DFT results

GGA-PBEsol predicts that Si substituting for Al at the Σ5 (310)[001] symmetric tilt grain boundary in θ-CuAl2 (1.1 solute atoms per nm²) (remark: not checked against measurements; may include another fault beside the boundary) has a segregation energy from the same sort of site in bulk CuAl2 (negative if bound) at the most stable site of -0.21 eV.